In at the CSL interface of Cu(111) with two graphene layers, interfacial area of 0.66 nm² per solute, 12:13 surface-cell matching, rotated 16.1°, strains of -1.5% and -1.5% applied to the graphene by rev-vdW-DF2 (remark: the same calculation in r2SCAN missed its lab check; an idealized interface, with no sites tried inside the graphene) => Rice-Wang change in the work of separation per solute atom (negative if embrittling) (solute on the graphene fracture surface) 2.09 eV